Computed values

When Ba$_{6}$S$_{5}$ (C2/m) is calculated with DFT-r2SCAN, the mean distance from S to its 6 nearest neighbours is 3.210 Å.

We ran DFT-r2SCAN on a neutral O vacancy (site 1 of 4) in Mg7CuO8 (P4/mmm) (64-atom cell) and found that its mean outward shift of the defect site's first shell of neighbours is 0.176 Å and its largest shift of a host atom is 0.220 Å.